DFT results

We ran RPBE on intergranular diffusion of Ru in fcc Rh along the (321)[-111] symmetric tilt CSL boundary (Σ7) (remark: the same calculation in r2SCAN missed its lab check) and found that its sum of migration energy along [-111] and any defect formation energy is 1.87 eV and its sum of migration energy along [1-45] and any defect formation energy is 2.05 eV.

When Co diffusion along the Σ5 (310)[001] symmetric tilt grain boundary in fcc Cu is calculated with r²SCAN (remark: this method missed its lab check), the sum of migration energy along [001] and any defect formation energy is 0.85 eV, the sum of migration energy along [1-30] and any defect formation energy is 1.21 eV, the minimum activation energy over directions, referenced to bulk diffusion is -1.14 eV and the activation enthalpy of s·δ·D_gb relative to volume diffusion, lowest-energy direction is -1.24 eV.

When Cl diffusion along the Σ19 (116)[1-10] symmetric tilt grain boundary in bcc Mo is calculated with RPBE (remark: the same calculation in r2SCAN missed its lab check), the sum of migration energy along [1-10] and any defect formation energy is 1.18 eV, the sum of migration energy along [33-1] and any defect formation energy is 2.98 eV, the minimum activation energy over directions, referenced to bulk diffusion is -1.82 eV and the activation enthalpy of s·δ·D_gb relative to volume diffusion, lowest-energy direction is -4.60 eV.

We ran GGA-PBEsol on H migration along the Σ9 (114)[1-10] symmetric tilt GB of bcc W (remark: the same calculation in r2SCAN missed its lab check) and found that its sum of migration energy along [1-10] and any defect formation energy is 0.28 eV, its sum of migration energy along [22-1] and any defect formation energy is 1.16 eV, its minimum activation energy over directions, referenced to bulk diffusion is 0.07 eV and its activation enthalpy of s·δ·D_gb relative to volume diffusion, lowest-energy direction is -1.05 eV.

When sulfur diffusion in bulk face-centered cubic gold is calculated with GGA-PBEsol (remark: the same calculation in r2SCAN missed its lab check), the activation energy of diffusion, E_a, with any defect formation energy included is 0.90 eV.

We ran GGA-PBEsol on As diffusion along the coincidence interface of Rh(111) with Ti-terminated TiN(111) (matched at 16:13 surface cells, rotated by 13.9°, TiN strained by -0.4% and -0.4%) (remark: the same calculation in r2SCAN missed its lab check; an idealized interface) and found that its sum of migration energy along [-101] and any defect formation energy is 3.09 eV, its sum of migration energy along [1-21] and any defect formation energy is 3.09 eV, its minimum activation energy over directions, referenced to bulk diffusion is -0.04 eV and its activation enthalpy of s·δ·D_gb relative to volume diffusion, lowest-energy direction is -0.24 eV.

We ran r²SCAN on Ti diffusion along the (20-21)[1-210] symmetric tilt grain boundary in hcp Ru (remark: this method missed its lab check) and found that its sum of migration energy along [1-210] and any defect formation energy is 3.13 eV, its sum of migration energy along [10-1-4] and any defect formation energy is 4.51 eV, its minimum activation energy over directions, referenced to bulk diffusion is -1.93 eV and its activation enthalpy of s·δ·D_gb relative to volume diffusion, lowest-energy direction is -2.42 eV.

When diffusive transport of sulfur along the Σ3[1-10](111) symmetric tilt GB in iridium (fcc) is calculated with GGA-PBEsol (remark: the same calculation in r2SCAN missed its lab check), the sum of migration energy along [1-10] and any defect formation energy is 3.06 eV and the sum of migration energy along [11-2] and any defect formation energy is 3.06 eV.